compound; symmetry; case; theory; result
CoMnSi; Pnma; -; DFT-r2SCAN; magnetic moment 1.32 μB per atom
Bi2NbTaTi2; P21/m; superlattice, 2/2 stacking; SevenNet-0 (machine-learned potential); formation energy per atom 0.04 eV/atom
Au2WTaZr4; P4/mmm; superlattice, 1/1 stacking; rev-vdW-DF2; density of states within about 0.4 eV of the Fermi energy 0.912 states/eV per atom
PdNi2Ta; Pmmn; -; DFT-r2SCAN; "lattice constant a 4.351 Å; lattice parameter b 5.307 Å; cell parameter along the c axis 4.559 Å; calculated density 12.77 g/cm^3; mean nearest-neighbour distance 2.587 Å; Ni–neighbour distance averaged over the 12 closest atoms 2.645 Å"
In3AgSbAsSe2; Pm; superlattice, 2/2 stacking; SOGGA; volume per atom 29.0 Å³/atom
AuLiS; Cmcm; -; PET-OMAD-S (machine-learned potential); bulk modulus B0 27 GPa
SrNa2SeS; P3m1; superlattice, 1/1 stacking; SCAN0; calculated bandgap energy 4.56 eV
SnPbCdZnK4; Cm; -; DFT-HSE06; K–neighbour distance averaged over the 15 closest atoms 4.041 Å